Simulation summary

* Al3Hf2C4 in #194, on the lattice of Ti2Al3C4: revPBE DOS within ~0.4 eV of EF 0.091 states/eV per atom